Calculated properties

formula; space group; case; method; result
Au4OF2; I-42d; -; r2SCAN+rVV10; volume 17 Å³ per atom
L21 Ni₂VAl; -; -; DFT (PBE); "density 6.65 g/cm³; energy above competing phases 45 meV/atom; cohesive energy 4.97 eV/atom; states at Fermi level 0.92 per eV per atom"
tetragonal Zr₂NiC₂; I4/mmm, no. 139; -; r2SCAN meta-GGA; bulk modulus 196 GPa
monoclinic NaLiCoS₂; P2₁/c, no. 14; -; r2SCAN meta-GGA; volume 18 Å³ per atom
cubic ScTiRh₂(211); Fm3̄m, no. 225; -; r2SCAN meta-GGA; work function 3.6 eV
cubic NaCu₃O₄; Pm3̄n, no. 223; -; r2SCAN meta-GGA; "density 5.84 g/cm³; energy above competing phases 32 meV/atom; cohesive energy 3.94 eV/atom; states at Fermi level 0.29 per eV per atom"
monoclinic V₂MoO₆F₄; P2₁, no. 4; -; r2SCAN+rVV10; "density 3.78 g/cm³; cohesive energy 5.35 eV/atom"
orthorhombic Lu₄IrAu₃; Pmm2, no. 25; no spin; r2SCAN meta-GGA; volume 22 Å³ per atom
hexagonal ScZnIn; P6₃mc, no. 186; -; r2SCAN meta-GGA; volume 20 Å³ per atom
trigonal TlAgP₂Se₆; P3̄1c, no. 163; -; r2SCAN meta-GGA; net magnetic moment 0.0 μB per atom
monoclinic Co₂O₃ (cobaltic oxide); C2/m, no. 12; -; r2SCAN+rVV10; "largest atomic moment 2.54 μB; magnetisation 0.00 T; lead of parallel spins over the best other order -127 meV per magnetic atom"
matlockite-type europium oxychloride; -; -; DFT (PBEsol); energy to lift an f electron into the empty bands, in the Hubbard-I limit 8.5 eV